Simulation summary

Compound  Case  Functional  Remark  Initial-state oxygen 1s core-electron binding energy minus its mean value in the film without defects [eV]  ΔEB(O 1s, initial state) with respect to the same site in the defect-free cell [eV]
a-InZnO (In:Zn = 1:2)  O atom (bonded to 1 In and 3 Zn; 3.30 Å from the defect) at interstitial H (charge +1; as a hydroxyl; nearest metals Zn at 2.3 Å, In at 2.6 Å, In at 2.8 Å, In at 2.9 Å and Zn at 3.2 Å)  DFT-r2SCAN  not checked against measurements; a learned potential made the glass; without the cell's charged background, about 0.2 eV higher per unit of positive charge; with the core hole its sign may differ  0.73  0.36